DFT results

formula & symmetry & system & theory & remark & surface energy [J m-2] \\
\hline
Ti$_{12}$Si$_{17}$As$_7$ & #38 & (001) face & DFT (r2SCAN) & - & 0.87 \\
BaSrTi$_2$Si$_2$O$_{10}$ & #7 & (010) face & DFT (r2SCAN) & - & 1.04 \\
TiFeSb & #216 & (210) face & DFT (r2SCAN) & - & 1.64 \\
Ba$_3$SnS$_5$ & #62 & (010) face & DFT (r2SCAN) & - & 0.32 \\
KMgMnAs$_2$ & #119 & (001) face & DFT (r2SCAN) & - & 0.29 \\
Hf$_5$Sb$_3$ & #193 & (10$\bar{1}$1) face & DFT (r2SCAN) & - & 1.21 \\
Ba$_2$BiInO$_6$ & #225 & (100) face & DFT (r2SCAN) & - & 1.05 \\
ThPd$_4$Pt$_8$ & #139 & (101) face & DFT (r2SCAN) & - & 1.20 \\
LiTa2S6 & P-31m & (11-21) surface & r²SCAN+D4 & - & 0.28 \\
Mg$_{13}$Cd$_7$Zn$_{14}$SnSe$_{35}$ & #1 & (10$\bar{2}$) face & DFT (r2SCAN) & - & 0.54 \\
NiPt & Fd-3m & (211) surface & DFT (r2SCAN) & - & 2.02 \\
monoclinic TaS3 & P21/m & (20-3) surface & r²SCAN+rVV10 & - & 0.31 \\
Mn2FeSbO6 & P21/c & (011) surface & r²SCAN+U & may be polar & 1.39 \\
YZr$_2$VO$_8$ & #82 & (101) face & DFT (r2SCAN) & - & 1.33 \\
GeSe & Cmcm & (010) surface & r²SCAN+D4 & - & 0.13 \\
(113)-oriented Al2 Cu2 Nb1 Ta1 surface & Amm2, no. 38 & - & DFT (r2SCAN) & - & 2.42 \\
ThMn$_2$Pt$_3$Sb$_3$ & #44 & (100) face & DFT (r2SCAN) & - & 0.97 \\
Na$_{15}$AuMo$_8$O$_{32}$ & #12 & (001) face & DFT (r2SCAN) & - & 0.46 \\
Sc$_3$TlSb$_2$Te$_2$ & #166 & (0001) face & DFT (r2SCAN) & - & 0.21 \\
Ba1 Cd2 Ge1 Hg1 S6 & Cc, No. 9 & (20$\bar{3}$) surface & DFT (r2SCAN) & perhaps lowered by a distortion & 0.39 \\
Lu8O11 & Cc & (011) surface & DFT-PBEsol & - & 1.02 \\
InCl & #129 & (102) face & r²SCAN+rVV10 & - & 0.23 \\
CuSiO3 & P4/mbm & (100) surface & r²SCAN+U+rVV10 & perhaps lowered by a distortion & 0.22 \\
Mn$_7$O$_8$ & #225 & (210) face & DFT (r2SCAN) & - & 1.03 \\
MgPtSi & #62 & (301) face & DFT (r2SCAN) & - & 1.23 \\
BaCaSiO$_4$ & #62 & (100) face & DFT (r2SCAN) & - & 0.81 \\
Re$_2$PtN & #187 & (0001) face & DFT (r2SCAN) & - & 0.98 \\
PtZn3 & I4/mmm & (112) surface & DFT (r2SCAN) & - & 1.17 \\
RhCuGa$_2$ & #67 & (111) face & r²SCAN+rVV10 & - & 1.62 \\
Ba$_2$BeIn$_2$Se$_6$ & #9 & (021) face & r²SCAN+rVV10 & perhaps lowered by a distortion & 0.39 \\
Li$_3$CuHgZnSnSiS$_8$ & #1 & (230) face & DFT (r2SCAN) & perhaps lowered by a distortion & 0.34 \\
wurtzite MnO & P63mc & (10-10) surface & r²SCAN+U & - & 1.02 \\